Simulation summary

[PET-MAD-S 1.6 (machine-learned potential)] HfZr4TaN6 (P3m1): lowest optical phonon frequency at Γ (imaginary shown as negative) = 70.89 1/cm
[RS-DDH] CaCd2Zn2Te5 (R3m): calculated energy gap = 1.61 eV